Simulation summary

* PdNiLa3 in No. 12: r²SCAN+rVV10 compression modulus 42 GPa
* Ag2HgSiTeSe3 in Cm: r²SCAN+rVV10 E_form -0.24 eV per atom
* VAgCaO4 in No. 62: HSE06 calculated bandgap energy 3.74 eV
* InCd4Ca in No. 191: r²SCAN, with independent particles extinction coefficient κ of the film at a wavelength of 193 nm 1.49, n_film(193 nm) 0.38, thickness giving an optical density (OD) of 3 at a wavelength of 193 nm 81 nm
* (310)-oriented Nb3ZrN4 surface in No. 221: r2SCAN (remark: perhaps lowered by a distortion) surface energy σ 1.69 J m⁻²
* (111)-oriented Ir6Sr5O18 surface in No. 204: r2SCAN (remark: perhaps lowered by a distortion) surface energy σ 1.03 J m⁻²
* PbSc2Te4 in I41/amd: r²SCAN+rVV10 magnetic moment 0.00 Bohr magnetons per atom
* yttrium orthophosphate (YPO4) in No. 181: r2SCAN volumetric mass density 3.59 g/cm^3, E_hull (compound itself excluded from the hull) 48 meV/atom, crystal binding energy relative to isolated atoms 6.38 eV per atom; vs observed: YPO4 (xenotime (zircon type), I41/amd): density = 4.307 g/cm³ (299 K, X-ray density, X-ray diffraction)
* Ca4Bi2O9 in P-3c1: r²SCAN+rVV10 shear modulus 51 GPa, Young's modulus E 132 GPa
* SnMnCd2O6 in No. 146: r2SCAN magnetic moment 0.00 Bohr magnetons per atom
* (101)-oriented MgCu2SiTe4 surface in No. 121: r²SCAN+rVV10 surface energy σ 0.54 J m⁻²
* Al4Ga2O9 in No. 165: r²SCAN with independent particles and HSE06's gap Abbe's number 75.6, spread of the absorption onset energy E_onset between polarisations 0.06 eV, high-frequency dielectric constant ε_∞ in the independent-particle approximation 3.15, photovoltaic efficiency limit for an absorber thickness of 500 nm 0.0 %, absorption coefficient at 589 nm 0.00 per μm